* α-Al2O3 [R-3c], Ge on Al's site next to Zr on Al's site, charge +1, spin 1/2, about C3 symmetry, nucleus: Al with 6 O at 1.83 to 1.98 Å, 3.41 Å from the atom with the most spin, mean of 3 alike: PBEsol on HSE06 geometries (remark: this charge is never the stable one; the isotropic part lacks core polarization) isotropic hyperfine parameter a for ²⁷Al 5.52 MHz, ²⁷Al dipolar hyperfine coupling b (A∥ = a_iso + 2b) 0.64 MHz
* MoO2I2 adsorbed on Mo(321) precovered with 16.2 B per nm², 1.11 nm² cell: r²SCAN+rVV10//rev-vdW-DF2 (remark: the same calculation in rev-vdW-DF2 missed its lab check on clean surfaces; it may split as it lands; the search may have missed a lower arrangement of the layer; the clean surface was searched harder than the layer) coverage-induced change in adsorption energy from the clean surface (positive if weaker) 3.91 eV
* aqueous cleavage of the Si-C bond of the corner unit SiH-CH2 of the Si4(CH2)6 cage, H-terminated at its other corners (cluster model of SiC), by HF2⁻, adduct-free direct pathway, 1 M etchant, 3 added explicit waters: ωB97M-V/SMD//B3LYP-D4 (remark: this method missed its lab check) electronic energy of the reactant complex relative to the isolated reactants -24.8 kJ/mol, relative electronic energy of the TS (Si-F formation, Si-C cleavage, one H transfer) vs. separated reactants 109.3 kJ/mol, electronic energy of the product complex relative to the isolated reactants -97.2 kJ/mol
* interstitial N at the coincidence heterointerface joining Al-terminated θ-phase CuAl2(001) to Ta-terminated WC-structured TaN(0001), ground-state interstitial site, one solute per 1.08 nm² of interface, 3:15 surface-cell match, rotation angle 15°, TaN under 0.1% and -3.7% in-plane strain: r2SCAN (remark: not checked against measurements; an idealized interface, with no sites tried inside the TaN) E_seg relative to a bulk CuAl2 interstitial site (negative = bound) -0.46 eV